First-principles data

With RPBE+D3, we obtain for BaAu4P2 (R-3m) a density of states within about 0.2 eV of the Fermi level of 0.218 states/eV per atom.

Calculations on SnReS4 (P-6m2) ([1-100] axis strained uniaxially by -3%) with PBE+D3(BJ) yield a density of states within about 0.2 eV of the Fermi level of 0.369 states/eV per atom, an energy relative to the unstrained cell of 5.162 meV/atom and a uniaxial stress, positive in tension of -3.329 GPa.

With PBE+rVV10L, we obtain for AuCoIn2Sn6 (C2) (remark: doubtful) a density of states within about 0.2 eV of the Fermi level of 0.456 states/eV per atom.

With PBEsol, we obtain for LuNbS4 (I-4m2) a density of states within about 0.2 eV of the Fermi level of 0.140 states/eV per atom.